{"compound": "Eu₆UO₁₂", "space_group": "R3̄", "method": "r2SCAN", "5f orbital population per U atom (occupied states)": 2.5, "centroid of the occupied U 5f PDOS (E_VBM = 0) [eV]": -2.76, "2p orbital population per O atom (occupied states)": 4.7, "centroid of the occupied O 2p PDOS (E_VBM = 0) [eV]": -2.62}
{"compound": "Sr₂NiBiN", "space_group": "P4/mmm", "method": "r2SCAN", "2p orbital population per N atom (occupied states)": 4.5, "band center ε_2p − EF of occupied N states [eV]": -3.81}
{"compound": "Fr₂YbCl₄", "space_group": "I4/mmm", "method": "r2SCAN+rVV10", "5d orbital population per Yb atom (occupied states)": 1.0, "centroid of the occupied Yb 5d PDOS (E_VBM = 0) [eV]": -6.41, "4f orbital population per Yb atom (occupied states)": 13.9, "centroid of the occupied Yb 4f PDOS (E_VBM = 0) [eV]": -0.08, "3p orbital population per Cl atom (occupied states)": 5.6, "centroid of the occupied Cl 3p PDOS (E_VBM = 0) [eV]": -5.80}
{"compound": "ordered Mg₀.₂₅Zn₀.₇₅O", "space_group": "Pmn2₁", "method": "r2SCAN", "3d orbital population per Zn atom (occupied states)": 9.9, "centroid of the occupied Zn 3d PDOS (E_VBM = 0) [eV]": -4.33, "2p orbital population per O atom (occupied states)": 5.4, "centroid of the occupied O 2p PDOS (E_VBM = 0) [eV]": -2.64}
{"compound": "La₂Pd₃Ga₉", "space_group": "C2/c", "method": "r2SCAN", "4s orbital population per Ga atom (occupied states)": 1.1, "band center ε_4s − EF of occupied Ga states [eV]": -6.60, "4p orbital population per Ga atom (occupied states)": 1.9, "band center ε_4p − EF of occupied Ga states [eV]": -3.86}
{"compound": "CaNiZn", "space_group": "P6₃/mmc", "method": "r2SCAN", "3d orbital population per Ni atom (occupied states)": 9.2, "band center ε_3d − EF of occupied Ni states [eV]": -1.42, "3d orbital population per Zn atom (occupied states)": 10, "band center ε_3d − EF of occupied Zn states [eV]": -7.33}
{"compound": "Au₃Sn₂Bi", "space_group": "P2₁/m", "method": "r2SCAN", "6s orbital population per Bi atom (occupied states)": 1.9, "band center ε_6s − EF of occupied Bi states [eV]": -11.06, "6p orbital population per Bi atom (occupied states)": 3.2, "band center ε_6p − EF of occupied Bi states [eV]": -3.25}
{"compound": "CsRb₂Tl₃F₆", "space_group": "C2/m", "method": "r2SCAN", "6p orbital population per Tl atom (occupied states)": 0.5, "centroid of the occupied Tl 6p PDOS (E_VBM = 0) [eV]": -2.61, "2p orbital population per F atom (occupied states)": 5.7, "centroid of the occupied F 2p PDOS (E_VBM = 0) [eV]": -2.02}